Computed values

With HSE06-D3(BJ)//r²SCAN+rVV10, we obtain for the reaction [C4H9O3P]H* + HfCp(NMe2)3 → [C4H9O3P]Hf(C5H5)(NMe2)2* + HNMe2 (HfCp(NMe2)3 = (cyclopentadienyl)tris(dimethylamido)hafnium) at a full inhibitor layer of butylphosphonic acid (bound by BuPO3H2 + OH* → PC4H10O3* + H2O; 3.4 per nm²), less one molecule per cell, on amorphous SiO2 surface with an OH density of 4.1 nm⁻² (surface cell area 1.45 nm²) (remark: not checked against measurements; one patch of a glass that a learned potential made; the slab has a lower form) an energy change of reaction from isolated reactants to adsorbed products of -1.74 eV and a net reaction energy with reactants and products at infinite separation of -1.29 eV.
Calculations on Al-doped polar orthorhombic (Pca2_1) ZrO2 with Al on 6.25% of cation sites, compensating vacancies on 1.56% and uncompensated vacancies on 1.56% of the O sites (relaxed lattice parameters and positions (zero stress), one Zr30Al2O62 SQS, no configurational averaging) with hybrid DFT (HSE06) (remark: not checked against measurements) yield a ⟨ε^S⟩, static relative permittivity of 25.9, an ε∞ (mean) of 4.76, a static dielectric constant for E ∥ a (long axis), clamped cell of 20.9, a static dielectric constant along b at fixed strain of 27.0 and a static dielectric tensor component ε33 at fixed strain, with 3 along the polar axis c of 29.9.
With PBEsol on HSE06 geometries, we obtain for a Ga vacancy defect (Vac_Ga) in InGaZnO4 (P2/m) (Ga and Zn ordered in rows, charge 0, spin 1/2, about C1 symmetry, nucleus: O with 1 O at 1.32 Å and 2 Zn at 2.11 to 2.15 Å, 1.32 Å from the atom with the most spin) (remark: the state is in doubt) a ¹⁷O isotropic hyperfine coupling constant of -24.2 MHz, a uniaxial hyperfine constant b of the oxygen-17 nucleus (A∥ = a + 2b) of -63.1 MHz, a ¹⁷O NQCC of -13.2 MHz and an integrated spin magnetization in the atom's Voronoi volume of 0.372 electrons.
Calculations on an O atom (bonded to 2 In and 1 Ga; to 2 In, 1 Ga and 1 Zn without the defect; 2.78 Å from the defect) at an O vacancy holding one H (charge +1; as H on metal; the missing O was bonded to 3 In and 1 Ga; nearest metals Ga at 1.9 Å, In at 2.2 Å, In at 2.4 Å, In at 2.5 Å and Ga at 3.4 Å) in amorphous phase of In-Ga-Zn-O with 2:1:2 cation stoichiometry with LAK on r²SCAN geometries (remark: such values missed their lab check; a learned potential made the glass) yield a ¹⁷O quadrupolar coupling constant C_Q of 3.36 MHz.
Calculations on Ni at an interstitial site (Ni_i) in α-CaF2 with hybrid DFT (HSE06) (remark: a lower state may be missing; less sure for a partly filled d or f shell; the carriers may be the host's own; a charge may not be stable; the host's gap may be too narrow; this method missed its lab check) yield a (2+/3+) level relative to the valence band maximum of 0.53 eV and a (2+/3+) level's depth below the conduction band minimum of 8.91 eV.
With RPBE//rev-vdW-DF2, we obtain for atomic C adsorbed on Si-terminated Mo5Si3(110) (remark: the same calculation in rev-vdW-DF2 missed its lab check) an energy of formation from CH4(g) and H2(g) of 2.44 eV.
Calculations on a C–P defect pair (C_i–P_C) in 4H-SiC (4H polytype, +1 charge state, C1 symmetry) with DFT (r2SCAN) yield a carbon–carbon bond distance in the defect centre of 1.481 Å and a net μ_spin of 0 μB.
With RPBE//r²SCAN+rVV10, we obtain for the removal of one surface atom as SiCl4(g) on Si(100)-(2×1):H (one H on each dimer atom) with 5.1 H per nm² replaced by Cl (1.18 nm² supercell) (remark: not checked against measurements; an upper bound) a minimum removal energy over the sites sampled, any ligands coming from the surface of 4.50 eV.
Calculations on ZrCl2Br⁻ formation by electron attachment to gas-phase ZrCl3Br with loss of a neutral chlorine atom with CCSD(T)//ωB97X-D3(BJ) (remark: not checked against measurements; a ground state's spin is unsure) yield a thermodynamic threshold (T = 0 K) of 3.44 eV.
With DFT (r2SCAN), we obtain for a primary knock-on oxygen atom in MgO (Fm-3m) (27.1 eV transferred to an atom coordinated to 6 Mg, single event, 184 atoms per cell, 0 K, initial momentum along [-0.73 -0.14 -1], 37° off the direction to a bonded atom, O lying 2.9 Å downrange at a lateral offset of 0.6 Å) (remark: not checked against measurements) a total formation energy of the relaxed residual defects of 10.04 eV.
With DFT (r2SCAN), we obtain for Ru (P6_3/mmc) ((0001)[1-100] shear at a constant hydrostatic pressure of 8 GPa, other stress components relaxed, stress and strain relative to the hydrostatic state) an enthalpy change on shearing to 17.5% strain at constant pressure of 188.1 meV/atom.
With LAK on r²SCAN geometries, we obtain for an O atom (bonded to 1 In, 1 Ga and 1 Zn; 3.45 Å from the defect) at interstitial H (charge +1; as a hydroxyl; nearest metals In at 2.7 Å, In at 2.8 Å, In at 2.9 Å, In at 2.9 Å and In at 3.0 Å) in amorphous In-Ga-Zn oxide (In:Ga:Zn = 2:3:1) (remark: such values missed their lab check; a learned potential made the glass) a ¹⁷O quadrupolar coupling constant C_Q of 4.90 MHz.